Sb_Mo in hexagonal WMoO₂S₂ [P6̄m2, #187] (under -1% of biaxial strain in the (0001) plane (on the ordered crystal's own axes), 1 in 4) was studied in DFT (PBEsol) (remark: doubtful: it includes the strain energy of another functional's geometry), where its ΔE_sub equals 5.45 eV.
Within DFT (PBEsol), Hf_Nb (site 2 of 2) in monoclinic LaYNb₂O₈ [C2, #5] (1 in 4) (remark: doubtful) is found to have a ΔE_sub of 0.59 eV.
Within DFT (PBEsol), Sb_Sn in orthorhombic SnGeO₄ [Cmmm, #65] (1 in 4) (remark: doubtful) is found to have a ΔE_sub of 1.57 eV.
Within DFT (PBE), Sn substituting for As (site 2 of 2) in Al4PAs3 [Amm2] (1 in 12) (remark: doubtful: it includes the strain energy of another functional's geometry) is found to have a ΔE_sub of 2.49 eV.